Calculated properties

At the DFT (r2SCAN) level, an O atom (bonded to 3 In; 3.39 Å from the defect) at interstitial H (charge -1; as a hydroxyl; nearest metals Ga at 2.3 Å, Ga at 2.6 Å, In at 2.6 Å, Ga at 2.7 Å and In at 2.7 Å) in amorphous indium gallium oxide with an atomic In:Ga ratio of 1:1 (remark: not checked against measurements; a learned potential made the glass; metals trap two of the electrons, and in HSE06 such forms are almost never as stable as charge +1; includes a lasting rearrangement of the glass; without the cell's charged background, about 0.2 eV higher per unit of positive charge; with the core hole its sign may differ) shows an initial-state contribution to the O 1s binding energy shift from the average over O atoms in the defect-free film of -0.77 eV and an initial-state O 1s core-level shift (CLS) from the same atom's binding energy in the pristine structure of -0.49 eV. At the rev-vdW-DF2 level, the forward step Co(CH3N(CH3)CH2CHN(CH3)CH3)* → Co* + CH3N(CH3)CH2CHN(CH3)CH3* on the mixed Co/Si-terminated CoSi2(110) surface (remark: this method puts whole depositions too far uphill) shows a reaction energy with each species adsorbed separately of -0.55 eV. According to binary-encounter-Bethe (BEB) theory on G0W0 levels//ωB97X-D3(BJ), gaseous Ni(NH3) (name: amminenickel) (remark: not checked against measurements; a ground state's spin is unsure; spin-contaminated) has an electron-impact total ionization cross section (TICS) at 50 eV of 9.35 Å², an electron-impact total ionization cross section (TICS) at 70 eV of 9.74 Å², an electron-impact total ionization cross section (TICS) at 100 eV of 9.65 Å², an electron-impact total ionization cross section (TICS) at 200 eV of 8.33 Å², an electron-impact total ionization cross section (TICS) at 500 eV of 5.51 Å² and an electron-impact total ionization cross section (TICS) at 1000 eV of 3.56 Å². At the RPBE level, Cl/Rh(111) (single adatom) (remark: the same calculation in r2SCAN+rVV10 missed its lab check on barriers) shows an adatom migration barrier for hopping in the most favourable direction of 0.120 eV. At the B3LYP-D4/C-PCM level, the second transition state in the aqueous cleavage of the Si-O bond of Si(OH)3-OGe(OH)3 (a cluster model of SiGe's oxide) by water (helped by NH3) (3 further explicit waters, etchant at 1 mol/L, associative path; at this point: Si-O breaks) shows a Si–O_LG distance (LG: leaving group) of 2.327 Å and a magnitude of the imaginary frequency ν‡ of 179 1/cm. According to DFT (r2SCAN), decohesion between adjacent (100) planes in tetragonal titanium trialuminide in I4/mmm, tetragonal (D022 structure, cut between atomic planes 1.91 Å apart, with Ti and Al outermost on both sides) (remark: r2SCAN probably overstates the clean faces' magnetism) has a normal traction Tn at rigid opening δ = 0.15 Å of 11.4 GPa, a normal traction Tn at rigid opening δ = 0.3 Å of 19.1 GPa, a normal traction Tn at rigid opening δ = 0.45 Å of 23.5 GPa, a normal traction Tn at rigid opening δ = 0.6 Å of 25.5 GPa, a normal traction Tn at rigid opening δ = 0.67 Å of 25.7 GPa and a normal traction Tn at rigid opening δ = 0.8 Å of 25.2 GPa. According to optB88-vdW//rev-vdW-DF2, RhCl3 adsorbed on (110)-oriented, Al/Rh-terminated RhAl after prior adsorption of 11.9 H atoms per nm² (1.01 nm² cell) (remark: the same calculation in rev-vdW-DF2 missed its lab check on clean surfaces; it may split as it lands) has an energy of adsorption (negative = exothermic) of -4.61 eV. According to hybrid DFT (HSE06), an interstitial N atom in monoclinic IGZO in P2/m, monoclinic (Ga and Zn ordered in rows, charge 0, spin 1/2, about Cs symmetry, nucleus: O with 1 N at 1.34 Å and 2 In at 2.15 Å, 1.34 Å from the atom with the most spin) has an a_iso(¹⁷O) of -17.5 MHz, a uniaxial hyperfine constant b of the oxygen-17 nucleus (A∥ = a + 2b) of -34.6 MHz, a site spin magnetisation (Voronoi-cell integration) of 0.185 electrons, a l = 0 projected spin population in the atom's PAW sphere of 0.003 electrons and an integrated p spin density inside the atomic PAW sphere of 0.147 electrons.